{"compound": "YAG (Y3Al5O12)", "space_group": "Ia-3d", "system": "Cd on the Y site", "method": "DD-RSH-CAM", "distance from the Cd atom to its nearest neighbour, O (charge 0) [Å]": 2.26, "displacement of the Cd atom from the lattice site (charge 0) [Å]": 0.13, "distance from the Cd atom to its nearest neighbour, O (charge -1) [Å]": 2.33, "displacement of the Cd atom from the lattice site (charge -1) [Å]": 0.00}
{"compound": "Pb2ZrTiO6", "space_group": "R3m", "system": "Cd on Pb's site, on the 3a site with 9 O neighbours at a mean 2.77 Å", "method": "hybrid DFT (HSE06)", "remark": "this charge state isn't settled", "distance from the Cd atom to its nearest neighbour, O (charge 0) [Å]": 2.30, "displacement of the Cd atom from the lattice site (charge 0) [Å]": 0.37, "distance from the Cd atom to its nearest neighbour, O (charge -1) [Å]": 2.47, "displacement of the Cd atom from the lattice site (charge -1) [Å]": 0.08, "distance from the Cd atom to its nearest neighbour, O (charge -2) [Å]": 2.86, "displacement of the Cd atom from the lattice site (charge -2) [Å]": 0.28}